Simulation summary

crystal, space group, functional, result
O2 Sn1 Sr1, "Pmmn, no. 59", "the study of doping limits (r2SCAN+rVV10, against HSE06's band edges)", n-type doping limit below the conduction band minimum -0.47 eV; p-type doping limit above the VBM 1.10 eV; doping limit (lesser of n-type and p-type) -0.47 eV
Ba6 Ca2 O18 Se3 Zn1, "P-3m1, no. 164", "the study of doping limits (r2SCAN, against HSE06's band edges)", n-type doping limit below the conduction band minimum 0.73 eV
Ba4 Hf1 O6, "R-3c, no. 167", "the study of doping limits (r2SCAN, against HSE06's band edges)", n-type doping limit below the conduction band minimum 0.56 eV
ordered CuAlTe0.5Se1.5, "C2, no. 5", "the study of doping limits (r2SCAN, against HSE06's band edges)", n-type doping limit below the conduction band minimum 1.04 eV; p-type doping limit above the VBM 0.02 eV